Calculations on the formation of the [HfF3(OH)2(H2O)]⁻ anion by H⁺ release from aqueous [HfF3(OH)(H2O)2] with PBE0-D3(BJ)/SMD//B3LYP-D4 with 12 explicit outer waters (remark: the same calculation in ωB97M-V/SMD missed its lab check; the method's mean absolute error on like measurements is 2.2 log units) yield an acid dissociation constant (pKa) at 25 °C of 6.3.